Computed values

formula & symmetry & case & method & remark & result \\
\hline
a-InGaO (In:Ga = 3:1) & - & In atom (bonded to 5 O; to 6 O without the defect; 2.29 Å from the defect) at an O vacancy (charge +2; the missing O was bonded to 4 In; nearest metals In at 2.3 Å, In at 2.3 Å, In at 2.5 Å, In at 3.0 Å and In at 3.2 Å) & r2SCAN & such values missed their lab check, which had only other elements; a learned potential made the glass; includes a lasting rearrangement of the glass & ¹¹⁵In C_Q 155 MHz; quadrupole asymmetry parameter η 0.59 \\
tetragonal GeSi$_3$ & #115 & O substituting for Ge (O$_\text{Ge}$), ordered alloy, elemental reference states for all atomic chemical potentials & r2SCAN with HSE06 band edges & not checked against measurements & defect formation enthalpy with the Fermi energy at midgap -0.74 eV; energetically most favorable charge state, Fermi level halfway between VBM and CBM 0.00 e \\